## gas-phase reaction BCl2(NMe2) → BCl(NMe2) + Cl
PBE0-D3(BJ) results
B-Cl distance to the leaving ligand in the reactant: 1.769 Å
total Wiberg-Mayer bond order to the leaving ligand: 1.11
relaxed force constant of the bond that breaks: 323 N/m
Bader charge on the leaving ligand in the reactant: -0.72 e
electronic dissociation energy to unrelaxed fragments: 505 kJ/mol